With r2SCAN meta-GGA, we obtain for the (0001) facet of CrSr₃N₃ [P6₃/m] (d_slab = 13.0 Å) (remark: doubtful: a reported test of magnetic order or of stability may not show what is said of it) a density of states N(E) averaged over approximately EF ± 0.2 eV of 0.194 states/eV per atom.
Calculations on a (010)-oriented film of PtIr (thickness ~8 Å, Co replacing the outermost Ir atoms) with DFT (PBEsol) yield a density of states N(E) averaged over approximately EF ± 0.2 eV of 1.495 states/eV per atom, a spin polarisation near the Fermi level of -16.83 % and a largest local spin magnetic moment μ_spin of 2.010 μ_B.
With optB86b-vdW, we obtain for the (110) facet of bcc niobium (d_slab = 13.8 Å) a density of states N(E) averaged over approximately EF ± 0.2 eV of 1.407 states/eV per atom.
Calculations on the (110) facet of NiCo₃ [P4/mmm] (d_slab = 6.9 Å) with DFT (PBEsol) yield a density of states N(E) averaged over approximately EF ± 0.2 eV of 1.222 states/eV per atom, a spin polarisation near the Fermi level of -74.99 % and a largest local spin magnetic moment μ_spin of 1.854 μ_B.
Calculations on the (100) facet of NbScB₂ [Pmn2₁] (d_slab = 7.9 Å) with DFT (PBE) yield a density of states N(E) averaged over approximately EF ± 0.2 eV of 0.447 states/eV per atom.
Calculations on a (110)-oriented film of Ni₂Ta (~11 Å thick) with r2SCAN meta-GGA yield a density of states N(E) averaged over approximately EF ± 0.2 eV of 0.538 states/eV per atom.
Calculations on the (110) facet of GeAlAsSe [P4/mmm] (d_slab = 11.0 Å) with DFT (PBE) yield a density of states N(E) averaged over approximately EF ± 0.2 eV of 0.215 states/eV per atom.
With DFT (PBE), we obtain for the (001) surface of TiB [Pnma] (6.9 Å film) a density of states N(E) averaged over approximately EF ± 0.2 eV of 0.819 states/eV per atom.